First-principles data

When W5B21 (P63/m) is calculated with vdW-DF2 (remark: in the model cell's axes, which needn't be the real crystal's), the elastic constant C11 is 569 GPa, the elastic constant C12 is 96.4 GPa, the elastic constant C13 is 130 GPa, the elastic constant C33 is 474 GPa, the elastic constant C44 is 233 GPa and the elastic constant C66 is 236 GPa.
We ran HSEsol on zinc-blende ZnSe and found that its TO phonon at Γ is 212 cm⁻¹. Experimentally, ZnSe (F-43m) has a zone-centre TO phonon of 6.12 THz (zincblende).